Computed values

LaFe2Ga (P6_3/mmc, No. 194), no spin by HSE -> density of states within about 0.4 eV of the Fermi level 0.842 states/eV per atom